the reaction RuCp2* → Ru(cyclo[CCHCHCHCH])(Cp)* + H* on Ru(10-15) precovered with 8.9 CO per nm² (lateral cell area: 1.69 nm²) was studied in rev-vdW-DF2 (remark: this method missed its lab check on clean surfaces' barriers; any barrier to entering the layer is left out), where its transition-state level on the energy profile, with the gas-phase reactant as zero equals -0.76 eV.
Within RPBE//rev-vdW-DF2, splitting of Mo(CO)6* into Mo(CO)5* and CO* on the (321) face of molybdenum with preadsorbed oxygen at 10.8 × 10¹⁴ cm⁻² (lateral cell area: 1.67 nm²) (remark: the layer rearranges into a higher form than its reference, and a lower one may exist; any barrier to entering the layer is left out) is found to have a transition-state level on the energy profile, with the gas-phase reactant as zero of 2.88 eV.
the reaction SiI3OCH3* → CH3O* + SiI3* on Si-terminated HfSi(210) (axes b < c < a) was studied in rev-vdW-DF2 (remark: this method missed its lab check; the path may rise further; it probably has a faster way to split; only an estimate, as no saddle converged), where its transition-state level on the energy profile, with the gas-phase reactant as zero equals -2.52 eV.
Within optB88-vdW//rev-vdW-DF2, Nb(CH3)3Cl2* → Nb(CH3)2Cl2* + CH3* on NbSi2(10-12) with Si termination and a CH3 precoverage of 6.5 per nm² (lateral cell area: 1.53 nm²) (remark: the same calculation in rev-vdW-DF2 missed its lab check on clean surfaces' barriers; the barrier may be far too high, as the path may not begin at the reactant's lowest pose; the saddle has no imaginary mode on a rigid slab; the surface itself rearranges; the layer rearranges into a higher form than its reference, and a lower one may exist; may include a further rebuilding of the surface) is found to have a transition-state level on the energy profile, with the gas-phase reactant as zero of 1.03 eV.
Within optB88-vdW//rev-vdW-DF2, the reaction SiH3CH3* → CH3* + SiH3* on Si-terminated CoSi2(111) precovered with 2.7 Me-amd per nm² (1.49 nm² cell, Me-amd: N,N'-dimethylacetamidinate) (remark: the same calculation in rev-vdW-DF2 missed its lab check on clean surfaces' barriers; the layer has a lower arrangement that the search missed; counts from the reactant's rearranged layer; the top may be too high, as its layer is in a higher form than the reactant's; the barrier may be too low, as DFT didn't follow the whole path) is found to have a transition-state level on the energy profile, with the gas-phase reactant as zero of 1.64 eV.
the reaction Al(CH3CH(CH2)CH3)2(EtCp)* → Al(CH3CH(CH2)CH3)2* + (EtCp)* on Al/Ru-terminated RuAl(110) was studied in optB88-vdW//rev-vdW-DF2 (remark: the same calculation in rev-vdW-DF2 missed its lab check), where its transition-state level on the energy profile, with the gas-phase reactant as zero equals -3.16 eV.
Within optB88-vdW//rev-vdW-DF2, the reaction Ir(EtCp)(chd)* → Ir(cyclo[C(CHCH3)CHCHCHCH])(chd)* + H* on Ir(111) precovered with 3.7 NH per nm² (1.61 nm² cell, chd: 1,3-cyclohexadiene) (remark: the same calculation in rev-vdW-DF2 missed its lab check on clean surfaces' barriers; the layer has a lower arrangement that the search missed; the search may have missed a lower arrangement of the layer; any barrier to entering the layer is left out) is found to have a transition-state level on the energy profile, with the gas-phase reactant as zero of 0.19 eV.
the reaction TaI5* → TaI4* + I* on Si-terminated TaSi2(10-12) precovered with 3.9 N(CH3)2 per nm² (1.53 nm² cell) was studied in r2SCAN+rVV10//rev-vdW-DF2 (remark: the same calculation in rev-vdW-DF2 missed its lab check on clean surfaces' barriers; the surface itself rearranges), where its transition-state level on the energy profile, with the gas-phase reactant as zero equals -0.70 eV.
Within r2SCAN+rVV10//rev-vdW-DF2, the reaction Cu(Me-amd)* → Cu* + Me-amd* on Al-terminated θ-CuAl2(001) precovered with 6.8 CH3 per nm² (1.46 nm² cell, Me-amd: N,N'-dimethylacetamidinate) (remark: the same calculation in rev-vdW-DF2 missed its lab check on clean surfaces' barriers; the saddle has no imaginary mode on a rigid slab; the surface itself rearranges; the layer rearranges into a higher form than its reference, and a lower one may exist) is found to have a transition-state level on the energy profile, with the gas-phase reactant as zero of -3.87 eV.
the MoO2Cl2* → MoOCl2* + O* step on Si-terminated t-MoSi2(112) at a N(CH3)2 precoverage of 4.0 nm⁻² (lateral cell area: 1.24 nm²) was studied in RPBE//rev-vdW-DF2 (remark: the surface itself rearranges; any barrier to entering the layer is left out), where its transition-state level on the energy profile, with the gas-phase reactant as zero equals 0.18 eV.
H2* → 2 H* on Al-terminated Al3Ti(110) with 8.6 I atoms per nm² preadsorbed (lateral cell area: 1.4 nm²) was studied in r2SCAN+rVV10//rev-vdW-DF2 (remark: the same calculation in rev-vdW-DF2 missed its lab check on clean surfaces' barriers; the layer has a lower arrangement that the search missed; the surface itself rearranges; counts from the reactant's rearranged layer; the top may be too high, as its layer is in a higher form than the reactant's; the search may have missed a lower arrangement of the layer; may include a further rebuilding of the surface; a lower path may have been missed; DFT didn't follow the whole path), where its transition-state level on the energy profile, with the gas-phase reactant as zero equals 1.26 eV.
the reaction Ni(EtCp)2* → Ni(EtCp)* + (EtCp)* on Ni/Si-terminated NiSi(111) precovered with 3.9 CH3 per nm² (lateral cell area: 1.54 nm²) was studied in r2SCAN+rVV10//rev-vdW-DF2 (remark: the same calculation in rev-vdW-DF2 missed its lab check on clean surfaces' barriers; a lower path may have been missed; any barrier to entering the layer is left out; DFT didn't follow the whole path), where its transition-state level on the energy profile, with the gas-phase reactant as zero equals -0.36 eV.